r²SCAN+rVV10 gives the reaction O-H* + RuCp2 → O-Ru(C5H5)* + CpH (RuCp2 = bis(cyclopentadienyl)ruthenium) on methylated a-SiO₂ representing SiOCH, with surface densities of 2.8 nm⁻² for Si-CH₃ and 1.4 nm⁻² for OH (supercell area of 1.45 nm²) (remark: one patch of a glass that a learned potential made; the slab may have a lower form) a H–C separation at the saddle point for the bond that forms of 1.35 Å, a Ru–O separation at the saddle point for the bond that forms of 2.16 Å, an O–H separation at the saddle point for the bond that breaks of 1.26 Å, a smallest of the 5 scissile ruthenium–carbon bond distances at the transition state of 2.16 Å, a longest ruthenium–carbon distance in the transition state among the 5 such bonds broken in the reaction of 3.09 Å and a lower limit of the transition-state imaginary frequency of 1084 cm-1.